## ScAl₂ (space group Fd3̄m), aluminum interstitial (Alᵢ)
r2SCAN + defect scattering theory results
remark: not checked against measurements; a host atom left its site as it relaxed
residual resistivity per atomic percent in the dilute limit: 25.0 μΩ cm per at.%

## Cd₂Lu (space group P6/mmm)
r2SCAN+SOC results
remark: not checked against measurements; the lattice has imaginary phonons at 295 K in one or more functionals
A_FS (sum of spin-up and spin-down): 28.8 Å⁻²
⟨v_F⟩: 7.97 ×10⁵ m/s
g(E_F), electronic density of states per atom at the Fermi level: 0.577 states/(eV atom)